Calculated properties

the •Si≡N3 defect near the interface of Si3N4 on polar-face GaN (1.0 Å into the amorphous Si3N4 from interface 2, the N face, (000-1), of GaN against Si3N4, total charge 0, reaction: Si• + H2O → Si-OH + H) was studied in LC-ωPBE (remark: one path at one site in one model; the released atom ends up bonded, not free; not checked against measurements), where its ETS − EIS equals 0.63 eV.
Within HSE06 on r2SCAN geometries, an O atom (bonded to 2 Ga and 1 Zn; 3.38 Å from the defect) at an O vacancy (charge 0; the missing O was bonded to 3 In; nearest metals In at 1.8 Å, In at 1.9 Å, In at 2.3 Å, Ga at 3.2 Å and Zn at 3.6 Å) in low-density amorphous InGaZnO4 (4.75 g/cm³) (remark: such values missed their lab check; a learned potential made the glass) is found to have a ¹⁷O QCC (C_Q) of 5.85 MHz.
The band of the bend of GeH bonded to two Ge (the higher in wavenumber of 2 such; one mode per cell) at the reacting site after the step H* + H* → H2(g) (with both atoms from the first of two neighbouring top atoms that aren't dimerised (GeH-H and GeH-H); each site atom also has an outer H) on H:Ge(001)-2×1 (in-plane cell area of 2.6 nm²) was studied in rev-vdW-DF2 (remark: the product may have lower forms), where its harmonic vibrational wavenumber ν̃ equals 533 cm-1.
the rupture of the B–O linkage in [B(OH)F2-OSiH3]⁻, a molecular cluster model of borosilicate glass, on reaction with OH⁻ under aqueous conditions (extra explicit H2O: 3, etchant: 1 mol/L, mechanism: dissociative) was studied in PBE0-D3(BJ)/SMD//B3LYP-D4 (remark: this method missed its lab check; continuum solvation is poor at so high a charge), where its free energy of activation ΔG_act (25 °C, max. rise from reactants or any prior minimum) equals 90.5 kJ mol⁻¹ and its lg(k/s⁻¹) per bond from Eyring theory at 25 °C and c(etchant) = 1 mol/L equals -3.1.
aqueous-phase [Ru(C2H2O2S)(H2O)4]+ (octahedral, doublet, ligand bound by 1 carboxyl O and 1 thiol S; ligand, in any protonation state: thioglycolate) was studied in B3LYP-D4/C-PCM with no outer waters, where its largest harmonic wavenumber equals 3807 cm-1.
An O atom (bonded to 4 Zn; 3.12 Å from the defect) at interstitial H (charge -1; as H on metal; nearest metals Zn at 1.6 Å, Zn at 1.7 Å, Ga at 2.3 Å, Zn at 2.9 Å and Zn at 3.0 Å) in amorphous oxide with a metal composition of In:Ga:Zn = 1:3:6 was studied in DFT-r2SCAN (remark: not checked against measurements; a learned potential made the glass; usually not the lowest form at this charge; without the cell's charged background, about 0.2 eV higher per unit of positive charge; with the core hole its sign may differ), where its initial-state O 1s binding energy relative to the average for oxygen in the defect-free film equals -0.15 eV and its initial-state O 1s core-level binding energy shift relative to the same atom in the defect-free structure equals 0.06 eV.
Within LAK on r2SCAN geometries, an In atom (with a share of the trapped electrons; neighbours O at 2.07, 2.18, 2.21 and 2.30 Å; nearest metal In at 2.97 Å; 4.66 Å from the defect) at interstitial H (charge -1; as a hydroxyl; nearest metals In at 2.4 Å, In at 2.5 Å, In at 2.6 Å, In at 2.8 Å and In at 3.1 Å) in amorphous In2O3 (remark: such values missed their lab check, which had only other elements; a learned potential made the glass; the structure isn't a minimum in HSE06; metals trap two of the electrons, and in HSE06 such forms are almost never as stable as charge +1; includes a lasting rearrangement of the glass) is found to have a C_Q (e²qQ/h) of ¹¹⁵In of 364 MHz and an electric-field-gradient (EFG) asymmetry η of 0.62.
sulfur at the Σ7 (321)[-111] symmetric tilt grain boundary in fcc iridium (1 solute atom per 0.83 nm²) was studied in DFT-r2SCAN (remark: not checked against measurements), where its solute segregation energy at the as-cleaved fracture surface, no redistribution to more stable sites, relative to a substitutional site in bulk Ir (negative means attraction to the surface) equals -4.01 eV.
Within DFT-HSE06, Sb on Ga's site in beta-Ga2O3 (C2/m) (in its lowest form at each charge) (remark: not checked against measurements) is found to have an ε(+2/0) − E_VBM at ΔV/V = -1.5% (hydrostatic) of 3.611 eV, an ε(+2/0) − E_VBM at ΔV/V = +1.5% (hydrostatic) of 3.449 eV, a CTL (+2/0) referenced to the valence band edge, -2% in-plane biaxial strain on (001) of 3.704 eV, a CTL (+2/0) referenced to the valence band edge, +2% in-plane biaxial strain on (001) of 3.250 eV, a Fermi level above EV at which the stable charge state changes between +2 and 0, at -1% strain under uniaxial stress along [100] of 3.560 eV and a Fermi level above EV at which the stable charge state changes between +2 and 0, at +1% strain under uniaxial stress along [100] of 3.496 eV.
Within transition-state theory with Eckart tunneling on CCSD(T)//ωB97X-D3(BJ), the gas-phase abstraction pathway from NbF5 + CH3 to NbF4 + CH3F (remark: not checked against measurements; its basis overbinds saddles with such heavy atoms, so the barrier is probably too low) is found to have a log10 rate constant (cm3 molecule-1 s-1, 100 °C, high-P limit) of -30.1, a log10 rate constant (cm3 molecule-1 s-1, 200 °C, high-P limit) of -26.4, a log10 rate constant (cm3 molecule-1 s-1, 300 °C, high-P limit) of -24.0 and a log10 rate constant (cm3 molecule-1 s-1, 400 °C, high-P limit) of -22.2.
Within HSE06 on r2SCAN geometries, an O atom (bonded to 2 In and 1 Ga; 3.62 Å from the defect) at interstitial H (charge -1; as a hydroxyl; nearest metals In at 2.6 Å, In at 2.8 Å, Ga at 2.9 Å, Ga at 3.0 Å and Ga at 3.4 Å) in amorphous In-Ga-O with In:Ga = 1:2 (remark: such values missed their lab check; a learned potential made the glass; metals trap two of the electrons, and in HSE06 such forms are almost never as stable as charge +1) is found to have a ¹⁷O QCC (C_Q) of 5.17 MHz.
Al incorporated on the Ti sublattice where C54-type TiSi2(001) coherently joins O-terminated low-quartz SiO2(0001) (1 solute atom/0.59 nm², supercell matching 1:1 surface cells, rotation θ = 0.1°, ε(SiO2) = -2.9%, -3.4%, with a < b < c) was studied in DFT-PBEsol (remark: not checked against measurements; an idealized interface, with no sites tried inside the SiO2; the solute relaxes over 1 Å off that site), where its energy of the solute at its most stable segregation site minus that on a substitutional site in bulk TiSi2 equals -2.42 eV.